HSE06 on r2SCAN+rVV10 geometries run on (In, F) co-substituted perovskite SrHfO₃ (1 In on Hf sites and 1 F on O sites per 8 formula units), most stable of the configurations tested, unstressed, P1 space group (remark: not checked against measurements) finished: calculated band gap = 5.60 eV
HSE06 on r2SCAN+rVV10 geometries run on Pbca Hf₀.₅Zr₀.₅O₂ doped with 6.25% La on the cation sublattice, with 1.56% charge-compensating plus 1.56% uncompensated vacancies on the O sublattice, cell and ions relaxed to zero stress, single Hf₁₅Zr₁₅La₂O₆₂ SQS cell (remark: not checked against measurements) finished: calculated band gap (counting any defect levels) = 1.12 eV
GGA-PBEsol run on Ce-substituted Pbca HfO₂ (antipolar orthorhombic), Ce/(all cations) = 12.5%, in-plane cell vectors of the polar phase's (001) plane scaled by -2% biaxial strain, own orientation of lowest energy, one special quasi-random Hf₂₈Ce₄O₆₄ cell (remark: not checked against measurements) finished: calculated band gap (counting any defect levels) = 2.14 eV
HSE06 on r2SCAN+rVV10 geometries run on anion-doped polar o-ZrO₂ with 3.12% of the anion sites occupied by N and 1.56% of the O sites vacant as charge compensation, (001) film, -2% biaxial strain, Zr₃₂O₆₁N₂ supercell, uniform switching with O crossing the cation planes via Pbcm finished: calculated band gap (at the transition state) = 4.28 eV
HSE06 hybrid DFT run on Ba,Mo-codoped polar orthorhombic ZrO₂ (Pca2₁) with 3.12% Ba and 3.12% Mo on the cation sites, cell and ions relaxed to zero stress, single Zr₃₀BaMoO₆₄ SQS cell (remark: not checked against measurements) finished: calculated band gap (counting any defect levels) = 3.41 eV
HSE06 on r2SCAN+rVV10 geometries run on polar orthorhombic (Pca21) Hf0.5Zr0.5O2, (011) film at 0% biaxial strain, one quasi-random Hf16Zr16O64 cell, lowest unconstrained path found for polarization reversal in 32 formula units finished: calculated band gap (at the transition state) = 5.76 eV
r2SCAN+rVV10 run on perovskite BaTiO₃ with 1 Ba replaced by Zn in a supercell of 8 formula units, sp. gr. P4mm, zero applied stress (remark: not checked against measurements) finished: calculated band gap = 2.12 eV
HSE06 on r2SCAN+rVV10 geometries run on Y,Nb-codoped polar orthorhombic HfO₂ (Pca2₁) with 6.25% Y and 6.25% Nb on the cation sites, (001) film, +2% biaxial strain, Hf₂₈Y₂Nb₂O₆₄ SQS cell, homogeneous polarization switching with polar and spacer layers interchanged finished: calculated band gap (at the transition state) = 4.76 eV
HSE06 on r2SCAN+rVV10 geometries run on wurtzite Al₀.₇₅Sc₀.₂₅N with 2.08% of the anions replaced by P, cell and ions relaxed to zero stress, single Al₃₆Sc₁₂PN₄₇ SQS cell (remark: this method missed its lab check) finished: calculated band gap (counting any defect levels) = 4.04 eV
HSE06 on r2SCAN+rVV10 geometries run on polar orthorhombic (Pca21) HfO₂ with Ti on 6.25% of the cation sites, uniform switching through the tetragonal structure, (001) film, ε_biax = 0%, one quasirandom Hf₃₀Ti₂O₆₄ cell finished: calculated band gap (at the transition state) = 4.99 eV
HSE06 on r2SCAN+rVV10 geometries run on ZB Zn₀.₆₇Mg₀.₃₃O containing gallium dopants on 4.17% of cation sites and compensating cation vacancies at a site fraction of 2.08%, cell and ions relaxed to zero stress, single Zn₂₉Mg₁₆Ga₂O₄₈ SQS cell (remark: this method missed its lab check) finished: calculated band gap (counting any defect levels) = 2.76 eV
HSE06 hybrid DFT run on polar orthorhombic (Pca21) HfO2 with Sr on 6.25% of the cation sites and W on 6.25% of the cation sites, stress-free, one quasi-random Hf28Sr2W2O64 cell (remark: not checked against measurements) finished: calculated band gap (counting any defect levels) = 4.10 eV
HSE06 on r2SCAN+rVV10 geometries run on polar orthorhombic (Pca21) Hf0.5Zr0.5O2 with Sr on 3.12% of the cation sites and compensating vacancies on 1.56% of the O sites, (111) film at -1% biaxial strain, one quasi-random Zr16Hf15SrO63 cell (remark: not checked against measurements) finished: calculated band gap (counting any defect levels) = 5.18 eV
GGA-PBEsol run on Zn/Sb co-substituted anatase TiO₂ with 4 Zn and 8 Sb on the Ti sublattice per 12 f.u., lowest-energy configuration found, relaxed to zero stress, space group Cm (remark: not checked against measurements) finished: calculated band gap = 0.60 eV
r2SCAN meta-GGA run on ML PbTe (structure type: SnS), energy-minimized from a polar starting model (remark: not checked against measurements; it has no polar well) finished: calculated band gap = 1.55 eV
HSE06 on r2SCAN+rVV10 geometries run on Sr,W-codoped polar orthorhombic ZrO₂ (Pca2₁) with 3.12% Sr and 3.12% W on the cation sites, unstressed, a single quasi-random Zr₃₀SrWO₆₄ supercell, uniform P reversal in which polar and spacer layers trade places finished: calculated band gap (at the transition state) = 4.21 eV